{"formula": "pristine GaP(110)", "case": "reaction InCl(g) → InCl* (adsorption of a growth species), 1.25 nm² cell", "xc": "r²SCAN+rVV10", "shortest bond from the adsorbed In to the surface's Ga [Å]": 2.71, "shortest bond from the adsorbed In to the surface's P [Å]": 2.95}